Calculated properties

PBEsol+DMFT run on Fe2NiGa(100) (I4/mmm), 3.5 Å thick film finished: largest local d moment surviving at long times in the paramagnet = 2.261 μB, largest equal-time local magnetic moment of any d shell = 2.587 μB
HSE06 run on UNi4Pt (R3m) (remark: doubtful: it includes the strain energy of another functional's geometry) finished: E_f = -0.26 eV atom⁻¹